Q: What does GGA-PBE give for the (11-20) surface plane of platinum diantimonide (space group P-3m1) (7.9 Å film) (remark: doubtful: it includes the strain energy of another functional's geometry)?
A: The specific surface energy is 0.8 J/m2.

Q: What does MACE-MPA-0 (machine-learned potential) give for Y2Sc3N5 (space group Immm)?
A: The lowest zone-center optical phonon frequency (negative if imaginary) is 103.8 cm-1.